HSE06 + one-dimensional multiphonon theory run on α-quartz O2Si (P3_221), aluminum-on-silicon substitution, spin state with total moment 1 μB for defect charge 0 and 0 μB for defect charge -1 (remark: near or past the s-wave limit, so it only shows fast capture; depends on where the coupling is taken; such values missed their lab check badly, and real capture can be far faster) finished: direct non-radiative multiphonon capture cross-section for holes at 300 K, defect initially in charge state -1 = 2.7e-13 cm², direct non-radiative multiphonon capture cross-section for holes at 150 K, defect initially in charge state -1 = 5e-13 cm², direct non-radiative multiphonon capture cross-section for holes at 450 K, defect initially in charge state -1 = 2.1e-13 cm², hole capture coefficient C_p at 300 K by direct multiphonon capture, initial charge state -1 = 1.5e-06 cm³/s, E_a of the hole-capture cross-section σ_p(T) around 300 K (initial charge state q = -1) = -0.02 eV
PBE0-D3(BJ)/SMD//B3LYP-D4 run on the aqueous cleavage of the Si-N bond of Si(OH)3-NHSi(CH3)3 (a cluster model of SiCN) by H3PO4, 3 further explicit waters, etchant at 1 mol/L, associative path (remark: this method missed its lab check) finished: reactant-complex free energy at 25 °C, referenced to the free reactants = -6.3 kJ mol⁻¹, Gibbs free energy of the first transition state (Si-O bond formation) relative to the separated reactants at 25 °C = 11.6 kJ mol⁻¹, free energy of the adduct intermediate relative to the isolated reactants at 25 °C = -2.4 kJ mol⁻¹, free-energy change from the separated reactants to the second transition state (Si–N bond scission accompanied by hydrogen transfer) at 25 °C = 15.4 kJ mol⁻¹, Gibbs free energy change from the separated reactants to the product complex at 25 °C = -70.6 kJ mol⁻¹
r²SCAN run on amorphous Ga-Zn oxide (Ga:Zn = 1:1), Ga atom (bonded to 4 O; 3.79 Å from the defect) at an O vacancy holding two H (charge 0; as two H on metals; the missing O was bonded to 2 Ga and 1 Zn; nearest metals Ga at 1.8 Å, Zn at 1.9 Å, Ga at 2.2 Å, Zn at 3.2 Å and Ga at 3.2 Å) (remark: not checked against measurements; a learned potential made the glass; with the core hole its sign may differ) finished: initial-state Ga 1s binding energy relative to the average for gallium in the defect-free film = -0.15 eV, initial-state ΔBE(Ga 1s) vs. the same atom without the defect = -0.22 eV
r²SCAN run on tetragonal (P42/nmc) Hf0.5Zr0.5O2 with Sc on 3.12% of the cation sites and Ta on 3.12% of the cation sites, stress-free, one quasi-random Hf15Zr15ScTaO64 cell (remark: the same calculation in r2SCAN+rVV10 missed its lab check) finished: energy relative to the polar orthorhombic Pca2_1 phase = 55.9 meV per formula unit
ωB97M-V//PBE0-D3(BJ) run on the gas-phase reaction ZnH(tBu) → ZnH2 + Me2C=CH2 (remark: not checked against measurements) finished: enthalpy of activation at 298 K (one step) = 187.5 kJ mol⁻¹, activation Gibbs energy ΔG‡ at 298 K and 1 bar for a single step = 185 kJ mol⁻¹, activation Gibbs energy ΔG‡ at 500 K and 1 bar for a single step = 184 kJ mol⁻¹, activation Gibbs energy ΔG‡ at 700 K and 1 bar for a single step = 183 kJ mol⁻¹
LAK on r2SCAN geometries run on amorphous In-Ga-Zn-O (In:Ga:Zn = 5:1:3), O atom (bonded to 3 In; 3.24 Å from the defect) at an O vacancy (charge +2; the missing O was bonded to 3 In and 1 Zn; nearest metals In at 2.3 Å, In at 2.7 Å, Zn at 2.7 Å, In at 2.8 Å and In at 3.4 Å) (remark: such values missed their lab check; a learned potential made the glass; includes a lasting rearrangement of the glass) finished: ¹⁷O NMR quadrupolar coupling parameter C_Q = 4.01 MHz
r2SCAN+rVV10 run on (0001)-oriented β-Si3N4 with 6.0 NH2 and 6.0 NH surface species per nm², gain peak (mostly the N-H stretch of hydrogen-bonded NH2 bonded to two Si) in the infrared difference spectrum (after less before, reacting groups only, field normal to the surface, 20 cm-1 line width) of the step N-H* + MoF6 → N-MoF5* + HF, cell area 1.5 nm² (remark: not checked against measurements; the product may have lower forms) finished: per-cell gain in infrared absorption intensity, given as that of one equally tall line = 140 km/mol
r2SCAN on r2SCAN+rVV10 geometries run on La_Hf at the 180° domain wall on (010) in polar orthorhombic Hf0.5Zr0.5O2 (space group Pca2_1), tetragonal distortion pattern retained, polar layers in registry, alternating (001) cation planes, q = -1, defect at fractional coordinates (0, 0, 0) of the nonpolar parent, 53 Å² of wall per defect (remark: not checked against measurements; uncorrected for its images' field, which can attract the wall) finished: energy difference between the two domains (absolute value) = 0.001 eV
CCSD(T)//ωB97X-D3(BJ) run on dissociation of gaseous Si2H4 into two SiH2 fragments, parent molecule: disilene (remark: not checked against measurements) finished: bond strength (BDE, 0 K) = 2.56 eV
HSE06 run on P42/nmc tetragonal HfO2:(Nb,N), Nb on 6.25% of cation sites, N on 3.12% of anion sites, zero stress, one Hf30Nb2O62N2 special quasirandom structure (SQS) (remark: not checked against measurements; the tetragonal cell is distorted, and is tetragonal only on average) finished: smallest pseudocubic lattice constant = 5.067 angstrom, middle pseudocubic lattice parameter = 5.089 angstrom, pseudocubic long-axis length = 5.231 angstrom
scalar-relativistic CCSD(T) run on an isolated pair of neutral Rb and Xe atoms, lowest electronic state found, head-on collision, by centre-of-mass energy (remark: not checked against measurements) finished: r_min(E = 1000 eV) = 0.703 angstrom, r_min(E = 3000 eV) = 0.4926 angstrom
harmonic transition-state theory on optB88-vdW//rev-vdW-DF2 run on reaction H2O* + F* → HF* + OH* on the Co(0001) surface (remark: the same calculation in rev-vdW-DF2 missed its lab check on barriers) finished: log10 of the forward reaction rate per site in s⁻¹ at unit coverages and 200 °C = 10.5, log10 of the forward reaction rate per site in s⁻¹ at unit coverages and 300 °C = 10.7, log10 of the forward reaction rate per site in s⁻¹ at unit coverages and 400 °C = 10.8, lg(k_rev/s⁻¹) at 300 °C, site-normalised, unit coverages = 11.7
ωB97M-V/SMD//B3LYP-D4 run on silicon nitride Si-N scission by HF2⁻ with NH4⁺ (aqueous, cluster model Si(NHSiH3)2F-NHSiH3), microsolvated by 3 additional H2O, c(preassociated etchant) = 1 mol/L, associative path (remark: this method missed its lab check; ωB97M-V's Si-N barriers are far below those from measured etch rates) finished: gas-phase ΔE_el part of the activation Gibbs energy at 25 °C = -11.9 kJ mol⁻¹, continuum solvation contribution to the Gibbs energy of activation at 25 °C = -5.6 kJ mol⁻¹, ΔZPE term of the free-energy barrier ΔG‡ at 25 °C = 9.0 kJ mol⁻¹, thermal enthalpy contribution to the Gibbs free energy of activation at 25 °C = -2.8 kJ mol⁻¹, −TΔS‡ at 25 °C = 60.4 kJ mol⁻¹
r2SCAN on r2SCAN+rVV10 geometries run on free-standing (011) slab of polar orthorhombic (Pca21) HfO2 with 8 cation layers, polar axis ∥ c, 1×2 cell (74 Å²), F⁻ added on the (+) face and O→F substitution on the (−) face, 3 each per cell (remark: not checked against measurements; it may have no barrier to the lower form; only metastable) finished: vacuum level of the positively polarized surface relative to the negatively polarized surface = 0.61 eV
r2SCAN+rVV10 run on Y adatom on free-standing monovacancy graphene (one C atom missing), adatom at its binding site (remark: the spin state depends on the k-mesh) finished: Hirshfeld magnetic moment of Y = 0.00 μ_B, net magnetic moment (spin) = 0 μ_B
r2SCAN+rVV10 with PBEsol's Born charges and ε∞ run on rutile-type TiO2–ZrO2 superlattice with (001) interfaces, 7 and 1 cation planes in turn, stress-free, space group Pmna, the ideal rutile cell's axes a ≤ b, single domain at 0 K and fixed strain (remark: this method missed its lab check; undoped rutile TiO2 comes out much too soft) finished: out-of-plane ε_r between E = ±1 MV/cm = 219, induced polarization P_ind (1 MV/cm, E ⊥ layers) = 19.34 μC/cm², dielectric energy density under a field of 1 MV/cm applied normal to the layers = 8.80 J/cm³